{"formula": "amorphous indium gallium zinc oxide with an atomic ratio of In:Ga:Zn = 1:3:6", "case": "O atom (bonded to 1 Ga and 3 Zn; 2.78 Å from the defect) at interstitial H (charge -1; as H on metal; nearest metals Zn at 1.7 Å, Ga at 1.9 Å, Zn at 2.1 Å, Ga at 2.4 Å and Zn at 2.9 Å)", "xc": "HSE06 on r2SCAN geometries", "remark": "such values missed their lab check; a learned potential made the glass; usually not the lowest form at this charge; the sign means little, as η is near 1", "oxygen-17 quadrupolar coupling C_Q [MHz]": 3.74}
{"formula": "SiH4* → SiH3* + H* step on PtSi(011) with Si termination, axes b < a < c, and 17.7 Pt per nm² preadsorbed", "case": "periodic surface cell of 1.58 square nanometres", "xc": "harmonic transition-state theory on optB88-vdW//rev-vdW-DF2", "remark": "the same calculation in rev-vdW-DF2 missed its lab check on clean surfaces' barriers; the saddle has no imaginary mode on a rigid slab", "log10 of the reactive sticking coefficient at 300 °C": -0.6}
{"formula": "amorphous indium gallium zinc oxide with an atomic ratio of In:Ga:Zn = 2:1:2", "case": "Zn atom (bonded to 5 O; to 4 O without the defect; 2.69 Å from the defect) at interstitial H (charge -1; as a hydroxyl; nearest metals In at 2.7 Å, Zn at 2.7 Å, Zn at 2.7 Å, Ga at 2.9 Å and Zn at 3.0 Å)", "xc": "HSE06 on r2SCAN geometries", "remark": "such values missed their lab check; a learned potential made the glass; metals trap two of the electrons, and in HSE06 such forms are almost never as stable as charge +1; includes a lasting rearrangement of the glass", "C_Q(⁶⁷Zn) [MHz]": -19.0}
{"formula": "H2O2 + SiF(OH)2(GeH3) reaction yielding H2O + SiF(OH)2(OGeH3) in water", "case": "in pure water, 1 M undissociated molecules, continuum solvation only", "xc": "LC-ωPBE-D3(BJ)/SMD//B3LYP-D4", "remark": "checked against only a few measurements", "ΔG at 25 °C [kJ mol⁻¹]": -464.6}
{"formula": "titanium(III) nitride", "sg": "No. 225", "case": "(243) face, stepped N-terminated (111), no reconstruction, most stable PBEsol step termination at mid-range μ, minimum coordination 3 on N, ΔN_N = −1 per period vs. bulk and terraces", "xc": "LDA on rescaled PBEsol geometries", "remark": "not checked against measurements", "work function [eV]": 5.37, "experiment": "TiN (Fm-3m): work function 4.6 eV"}
{"formula": "wurtzite GaN", "sg": "P63mc", "case": "Mn on Ga's site, charge +1, spin 3/2, about Cs symmetry, nucleus: Ga with 4 N at 1.93 to 2.01 Å, 3.21 Å from the atom with the most spin", "xc": "r2SCAN on HSE06 geometries", "remark": "the isotropic part lacks core polarization; in a test radical the isotropic part was over 25% off the all-electron value", "⁶⁹Ga isotropic hyperfine coupling [MHz]": 19.5, "b(⁶⁹Ga) (axial hf term, A∥ = a + 2b) [MHz]": 1.26}
{"formula": "dissociation of adsorbed N2H4 to adsorbed NH2NH and H on Ru(10-15) with 1.8 preadsorbed acetylacetonate ligands per nm²", "case": "1.69 nm² cell, acac: acetylacetonate", "xc": "RPBE//rev-vdW-DF2", "Ea from the adsorbed reactant [eV]": 1.06, "Ea,rev (from separately adsorbed products) [eV]": 1.08}
{"formula": "Ta36Si54C10 (amorphous)", "case": "static configuration from a melt quench", "xc": "r2SCAN + Kubo-Greenwood on PBEsol geometries", "remark": "this method missed its lab check on glasses; glasses richer in Si come out far too low; some light atoms bonded to each other; a learned potential made the glass", "residual resistivity [μΩ cm]": 179}